{"compound": "MnV4N5", "space_group": "Cm, No. 8", "method": "r2SCAN meta-GGA", "mean atomic volume [Å³ per atom]": 8.6}
{"compound": "LiTiBO4", "space_group": "I-4, No. 82", "method": "r2SCAN meta-GGA", "mean atomic volume [Å³ per atom]": 10.7}
{"compound": "CaMgSi2O4(OH)4", "space_group": "P1, No. 1", "method": "r2SCAN+rVV10", "heat of formation [eV atom⁻¹]": -2.36}
{"compound": "Ce2YScO6", "space_group": "P21/c, No. 14", "method": "r2SCAN meta-GGA", "largest local moment [μB]": 0.94, "saturation magnetisation μ_0M_s [T]": 0.17, "ferromagnetic stabilization energy relative to the lowest competing magnetic order [meV per magnetic atom]": 2}
{"compound": "CuRhTeSe3", "space_group": "P-1", "method": "HSE06 hybrid DFT", "calculated energy gap [eV]": 0.00}
{"compound": "CdMo6S8", "space_group": "P-1, No. 2", "method": "r2SCAN meta-GGA", "heat of formation [eV atom⁻¹]": -0.76}
{"compound": "Cu2GaAlTe4", "space_group": "I-4, No. 82", "method": "r2SCAN+rVV10", "mean atomic volume [Å³ per atom]": 27.0}
{"compound": "Zr(HPO3)2", "space_group": "P-3m1", "method": "r2SCAN+rVV10", "mass per unit volume [g cm⁻³]": 3.08, "cohesive energy (E_coh) [eV atom⁻¹]": 5.50}